DFT results

Ba2Au5Ag5 (Pmmm), neutral Ba vacancy (next to 12 Ag and 6 Au), 24-atom cell
functional: MGGAC
density of states within about 0.4 eV of the Fermi level: 0.323 states/eV per atom

monoclinic La₂Cu₂Ga (C2/m), neutral La monovacancy (V_{La}), supercell size: 35 atoms
functional: DFT-PBEsol
remark: doubtful: it relaxed to a cell whose proportions differ from the given one's by over 8%
density of states within about 0.4 eV of the Fermi level: 0.806 states/eV per atom

Ag2HgSnSTe3 (Cm), Pb substituting for Sn, 1 in 4
functional: DFT-HSE06
calculated widest gap near the Fermi level: 0.232 eV
calculated gap between filled and empty levels: 0.232 eV

HfMoSi4 (P4/mmm), (110) surface, 6.8 Å film
functional: TM
work function: 4.10 eV

orthorhombic In₃Se₂ (Fdd2)
functional: HISS
density of states within about 0.4 eV of the Fermi level: 0.161 states/eV per atom

cubic PdAl₂ (Fm3̄m)
functional: LAK
density of states within about 0.4 eV of the Fermi level: 0.372 states/eV per atom

Ti2Ru3Al (P4/mmm), (101) surface, 8.6 Å film
functional: LDA (VWN)
density of states within about 0.2 eV of the Fermi level: 0.500 states/eV per atom

hexagonal LaPdPb(101̄0) (P6̄2m), film 6.7 angstroms in thickness
functional: DFT-r2SCAN
work function: 2.88 eV

MgBe2N2 (P-3m1)
functional: DFT-HSE06
calculated widest gap near the Fermi level: 5.409 eV
calculated gap between filled and empty levels: 5.409 eV

tetragonal Ba₇Bi₃O₂ (I4/mmm), neutral B interstitial (Bᵢ), supercell size: 24 atoms
functional: DFT-r2SCAN
remark: doubtful: the average over energy may be far from the value at the Fermi level itself, and can even change the other way
density of states within about 0.4 eV of the Fermi level: 0.281 states/eV per atom

monoclinic Ta₃NbC₅ (Cm)
functional: PBEsol+DMFT
largest lasting moment of a d shell in the paramagnet: 0.018 μB
largest instantaneous moment of a d shell: 1.632 μB
mass enhancement of the quasiparticles: 1.008

MgSc2GeO6 (R3), neutral O interstitial, 40-atom cell, from the pure elements
functional: MS2
remark: doubtful: it includes the strain energy of another functional's geometry
formation energy: 1.81 eV

Ca4Ir (Pm-3m)
functional: r2SCAN+SOC
density of states within about 0.4 eV of the Fermi level: 0.620 states/eV per atom

orthorhombic Zr₃GaO (Cmcm), neutral Ga monovacancy (V_{Ga}), supercell size: 30 atoms
functional: DFT-HSE06
density of states within about 0.4 eV of the Fermi level: 0.464 states/eV per atom

RbBaRhF6 (F-43m), K substituting for Rb, 1 in 4
functional: DFT-r2SCAN
lattice constant a: 8.225 Å
mean distance from the doped site to its 12 nearest neighbours: 2.873 Å
change in volume per atom: -1.008 %

tetragonal ScGe(001) (I4₁/amd), film 10.0 angstroms in thickness
functional: HISS
calculated band gap: 0.00 eV